1. bare TiN (100) substrate, surface Ti atom (bonded to 5 N, and to F of the adsorbate; 0.1 Å below the adsorbate-free surface's top heavy atom) beside reacted hexafluoroacetylacetone (enol) (split into C5H2F5O2 (on Ti) and F (on Ti)), adsorbed at an areal density of 0.86/nm²: PBEsol ΔSCF on r2SCAN+rVV10 geometries (remark: its lab check passed, but had no case like this; its calibration, in a metal, may not carry over; other products may be lower) binding energy of the Ti 2p3/2 photoemission line (zero at the Fermi level, calibrated using one measured line) 454.87 eV
2. bare TiSi₂ (001) substrate (C54 phase), surface Ti atom (bonded to H and 8 Si, and to Ge of the adsorbate; level with the adsorbate-free surface's top heavy atom; one of 2 alike) beside intact adsorbed GeH4, adsorbed at an areal density of 0.64/nm²: r2SCAN ΔSCF on r2SCAN+rVV10 geometries (remark: its lab check passed, but had no case like this; the thin slab distorts; the surface is metastable, as it has a lower form; partly dissociated, with a bond stretched by over 18%; its calibration, in a metal, may not carry over; at best metastable, as a reacted form is lower) binding energy of the Ti 2p3/2 photoemission line (zero at the Fermi level, calibrated using one measured line) 453.98 eV